{"compound": "La4Ag3Au", "space_group": "Pm", "method": "r2SCAN meta-GGA", "electrons per atom (filled shells, La 5d)": 2.3, "band centre from the Fermi level (filled shells, La 5d) [eV]": -1.72, "electrons per atom (filled shells, La 4f)": 0.1, "band centre from the Fermi level (filled shells, La 4f) [eV]": -1.86, "electrons per atom (filled shells, Ag 4d)": 9.7, "band centre from the Fermi level (filled shells, Ag 4d) [eV]": -5.30}
{"compound": "NaLiRhF5", "space_group": "C2/c", "method": "r2SCAN shifted to the HSE06 gap", "refractive index at long wavelengths": 1.57, "electronic permittivity": 2.47, "refractive index at 589 nm": 1.60, "birefringence at long wavelengths": 0.071, "birefringence at 589 nm": 0.097, "Abbe number": 30}